Simulation summary

HSE06 hybrid DFT gives a normal Si–Si bond in the vicinity of the Si(001)-SiO2 interface (model no. 3) (1.6 Å into the Si from interface 1, total charge 0, reaction: Si-Si + HCl → Si-Cl + H-Si) (remark: one path at one site in one model; not checked against measurements) a relative energy of the initial state (zero: separated neutral site and HCl gas molecule) of 0.75 eV and a final-state energy, E_FS, with the bare neutral site and HCl in the gas phase as the energy zero of 1.25 eV.